Computed values

spinel ZnSc₂O₄ was studied in py-sc-fermi, on r2SCAN's energies with HSE06's band edges (remark: or less), where its log10 of the free holes per cm³ at 700 K equals 8.2.